Q: What does r2SCAN + T-matrix and Boltzmann transport give for a substitutional Fe impurity at the Si site (Fe_Si) in β-Si3N4 (q = -1, S = 5/2, n_def = 1×10²⁰ cm⁻³, without phonon–carrier scattering, orientational average) (remark: this method missed its lab check on dopants that give free carriers; the defect's scattering is probably a little low; leaves out scattering by the defect's spin or reorientation; this method makes the pure crystal's conductivity far too high)?
A: The phonon thermal conductivity at 200 K is 140 W/m·K, the phonon thermal conductivity at 400 K is 73.4 W/m·K and the phonon thermal conductivity at 600 K is 51.8 W/m·K.

Q: What does r2SCAN + T-matrix and Boltzmann transport give for Ga on Zn's site in wurtzite ZnO (P63mc) (charge +1, no free-carrier scattering, 1e20 defects/cm³, averaged over directions) (remark: this method missed its lab check on dopants that give free carriers; the defect's scattering is probably a little low)?
A: The phonon thermal conductivity at 200 K is 72.7 W/m·K, the phonon thermal conductivity at 400 K is 31.1 W/m·K and the phonon thermal conductivity at 600 K is 19.0 W/m·K.

Q: What does r2SCAN + T-matrix and Boltzmann transport give for a substitutional Mo impurity at the B site (Mo_B) in zinc-blende BP (F-43m, cubic) (q = -1, n_def = 1 × 10²⁰ cm⁻³, no scattering by free carriers) (remark: this method missed its lab check on dopants that give free carriers)?
A: The phonon thermal conductivity at 200 K is 202 W/m·K, the phonon thermal conductivity at 400 K is 107 W/m·K and the phonon thermal conductivity at 600 K is 78.4 W/m·K.

Q: What does HSE06 (partly with r2SCAN force constants) + T-matrix and Boltzmann transport give for Mn on C's site in 3C-SiC (charge +2, 3 unpaired electrons, Mn relaxed off the site, like an interstitial beside a vacancy, no free-carrier scattering, 1e20 defects/cm³) (remark: the same calculation in r2SCAN missed its lab check on dopants that give free carriers; the defect's scattering is probably a little low; leaves out scattering by the defect's spin or reorientation; may not be converged in the phonon mesh; from a small supercell, whose images affect the defect strongly)?
A: The phonon thermal conductivity at 200 K is 248 W/m·K, the phonon thermal conductivity at 400 K is 145 W/m·K and the phonon thermal conductivity at 600 K is 108 W/m·K.

Q: What does PBEsol (partly with r2SCAN force constants) + T-matrix and Boltzmann transport give for interstitial Ni in MgO (Fm-3m) (neutral, 1e20 defects/cm³) (remark: the same calculation in r2SCAN missed its lab check; rough, as an atom is too loosely held to be harmonic)?
A: The phonon thermal conductivity at 200 K is 35.3 W/m·K, the phonon thermal conductivity at 400 K is 24.5 W/m·K and the phonon thermal conductivity at 600 K is 17.6 W/m·K.

Task: estimate the r2SCAN + T-matrix and Boltzmann transport result for a substitutional Fe impurity at the Al site (Fe_Al) in alpha-Al2O3 (1×10^20 uncharged defects per cm³, each with 5 unpaired electrons, mean over directions) (remark: this method missed its lab check; leaves out scattering by the defect's spin or reorientation).
Answer: phonon thermal conductivity at 200 K 61.6 W/m·K, phonon thermal conductivity at 400 K 24.6 W/m·K and phonon thermal conductivity at 600 K 16.1 W/m·K

Q: What does r2SCAN + T-matrix and Boltzmann transport give for a substitutional F impurity at the N site (F_N) in wurtzite GaN (neutral, off-site F, vacancy–interstitial-like, defect concentration 1×10²⁰ cm⁻³, directionally averaged) (remark: this method missed its lab check; rough, as an atom is too loosely held to be harmonic)?
A: The phonon thermal conductivity at 200 K is 99.1 W/m·K, the phonon thermal conductivity at 400 K is 63.6 W/m·K and the phonon thermal conductivity at 600 K is 49.1 W/m·K.

Task: estimate the HSE06 (partly with r2SCAN force constants) + T-matrix and Boltzmann transport result for a substitutional Ir dopant (Ir_Si) in Si-I (charge state q = 0, spin S = 1/2, defect density 1×10²⁰ cm⁻³) (remark: the same calculation in r2SCAN missed its lab check; leaves out scattering by the defect's spin or reorientation; rough, as its electronic state depends on the k-points).
Answer: phonon thermal conductivity at 200 K 55.7 W/m·K, phonon thermal conductivity at 400 K 37.7 W/m·K and phonon thermal conductivity at 600 K 29.1 W/m·K

Q: What does HSE06 (partly with r2SCAN force constants) + T-matrix and Boltzmann transport give for Ir on Al's site in wurtzite AlN (P63mc) (charge +2, no free-carrier scattering, 1e20 defects/cm³, averaged over directions) (remark: the same calculation in r2SCAN missed its lab check on dopants that give free carriers; the defect's scattering is probably a little low; from a small supercell, whose images affect the defect strongly)?
A: The phonon thermal conductivity at 200 K is 118 W/m·K, the phonon thermal conductivity at 400 K is 82.9 W/m·K and the phonon thermal conductivity at 600 K is 63.4 W/m·K.

Q: What does HSE06 (partly with r2SCAN force constants) + T-matrix and Boltzmann transport give for C on B's site in BN (F-43m) (neutral, 1 unpaired electron, 1e20 defects/cm³) (remark: the same calculation in r2SCAN missed its lab check; leaves out scattering by the defect's spin or reorientation)?
A: The phonon thermal conductivity at 200 K is 1290 W/m·K, the phonon thermal conductivity at 400 K is 480 W/m·K and the phonon thermal conductivity at 600 K is 359 W/m·K.

Q: What does PBEsol (partly with r2SCAN force constants) + T-matrix and Boltzmann transport give for a substitutional Be impurity at the Ga site (Be_Ga) in β-Ga2O3 (C2/m, monoclinic) (Ga_tet site, -1 charge state, n_def = 1×10²⁰ cm⁻³, scattering by free carriers not included, isotropic average) (remark: the same calculation in r2SCAN missed its lab check on dopants that give free carriers; the defect's scattering is probably a little low; the change in the bonds probably reaches beyond the atoms calculated)?
A: The phonon thermal conductivity at 200 K is 25.3 W/m·K, the phonon thermal conductivity at 400 K is 11.5 W/m·K and the phonon thermal conductivity at 600 K is 7.55 W/m·K.

Q: What does r2SCAN + T-matrix and Boltzmann transport give for Be on In's site in bixbyite In2O3 (Ia-3) (C2-symmetric In site, charge -1, Be relaxed off the site, no free-carrier scattering, 1e20 defects/cm³) (remark: this method missed its lab check on dopants that give free carriers; the defect's scattering is probably a little low)?
A: The phonon thermal conductivity at 200 K is 17.8 W/m·K, the phonon thermal conductivity at 400 K is 8.56 W/m·K and the phonon thermal conductivity at 600 K is 5.88 W/m·K.

Q: What does r2SCAN + T-matrix and Boltzmann transport give for an O interstitial (O_i) in zinc-blende GaP (defect conc. 1E20/cm³, charge 0) (remark: this method missed its lab check; rough, as an atom is too loosely held to be harmonic)?
A: The phonon thermal conductivity at 200 K is 77.0 W/m·K, the phonon thermal conductivity at 400 K is 42.5 W/m·K and the phonon thermal conductivity at 600 K is 29.4 W/m·K.

Task: estimate the r2SCAN + T-matrix and Boltzmann transport result for a H interstitial (H_i) in zinc-blende InP (F-43m, cubic) (q = +1, n_def = 1 × 10²⁰ cm⁻³, no scattering by free carriers) (remark: this method missed its lab check on dopants that give free carriers; the defect's scattering is probably a little low; rough, as an atom is too loosely held to be harmonic).
Answer: phonon thermal conductivity at 200 K 28.9 W/m·K, phonon thermal conductivity at 400 K 17.1 W/m·K and phonon thermal conductivity at 600 K 12.0 W/m·K

Task: estimate the r2SCAN + T-matrix and Boltzmann transport result for a substitutional Ta impurity at the In site (Ta_In) in rhombohedral ZnInGaO4 (R3m, rhombohedral) (modeled as ordered, 1 x 10^20 defects per cm^3 of charge +2, ignoring phonon scattering by free carriers, mean over all directions) (remark: this method missed its lab check on dopants that give free carriers; the defect's scattering is probably a little low; the real, disordered material conducts heat much less well).
Answer: phonon thermal conductivity at 200 K 32.3 W/m·K, phonon thermal conductivity at 400 K 14.7 W/m·K and phonon thermal conductivity at 600 K 9.70 W/m·K

Q: What does r2SCAN + T-matrix and Boltzmann transport give for a substitutional Pt dopant (Pt_Ge) in diamond-cubic Ge (defect conc. 1E20/cm³, charge 0) (remark: this method missed its lab check; rough, as its electronic state depends on the k-points)?
A: The phonon thermal conductivity at 200 K is 20.0 W/m·K, the phonon thermal conductivity at 400 K is 14.5 W/m·K and the phonon thermal conductivity at 600 K is 11.4 W/m·K.

Task: estimate the PBEsol (partly with r2SCAN force constants) + T-matrix and Boltzmann transport result for interstitial Ni in zinc-blende GaAs (F-43m) (neutral, 1e20 defects/cm³) (remark: the same calculation in r2SCAN missed its lab check; rough, as an atom is too loosely held to be harmonic).
Answer: phonon thermal conductivity at 200 K 31.7 W/m·K, phonon thermal conductivity at 400 K 17.2 W/m·K and phonon thermal conductivity at 600 K 11.8 W/m·K

Task: estimate the PBEsol (partly with r2SCAN force constants) + T-matrix and Boltzmann transport result for a substitutional Nb impurity at the Ge site (Nb_Ge) in zinc-blende GeSi (ordered configuration, -1 charge state, 2 unpaired spins, carrier scattering excluded, defect density 1e20 cm⁻³) (remark: the same calculation in r2SCAN missed its lab check on dopants that give free carriers; leaves out scattering by the defect's spin or reorientation; from a small supercell, whose images affect the defect strongly; the real, disordered material conducts heat much less well).
Answer: phonon thermal conductivity at 200 K 58.5 W/m·K, phonon thermal conductivity at 400 K 33.8 W/m·K and phonon thermal conductivity at 600 K 24.9 W/m·K

Q: What does PBEsol (partly with r2SCAN force constants) + T-matrix and Boltzmann transport give for a substitutional Cr dopant (Cr_C) in cubic diamond (C) (neutral defect with 2 unpaired electrons, concentration 1 × 10²⁰ cm⁻³) (remark: the same calculation in r2SCAN missed its lab check; leaves out scattering by the defect's spin or reorientation; from a small supercell, whose images affect the defect strongly)?
A: The phonon thermal conductivity at 200 K is 949 W/m·K, the phonon thermal conductivity at 400 K is 493 W/m·K and the phonon thermal conductivity at 600 K is 420 W/m·K.

Task: estimate the PBEsol (partly with r2SCAN force constants) + T-matrix and Boltzmann transport result for interstitial H in zinc-blende AlAs (F-43m) (charge -1, no free-carrier scattering, 1e20 defects/cm³) (remark: the same calculation in r2SCAN missed its lab check on dopants that give free carriers; the defect's scattering is probably a little low).
Answer: phonon thermal conductivity at 200 K 44.7 W/m·K, phonon thermal conductivity at 400 K 25.4 W/m·K and phonon thermal conductivity at 600 K 17.8 W/m·K

Q: What does r2SCAN + T-matrix and Boltzmann transport give for a substitutional Sn impurity at the Al site (Sn_Al) in zinc-blende AlSb (q = +1, n_def = 1 × 10²⁰ cm⁻³, no scattering by free carriers) (remark: this method missed its lab check on dopants that give free carriers; the defect's scattering is probably a little low)?
A: The phonon thermal conductivity at 200 K is 42.4 W/m·K, the phonon thermal conductivity at 400 K is 24.5 W/m·K and the phonon thermal conductivity at 600 K is 17.0 W/m·K.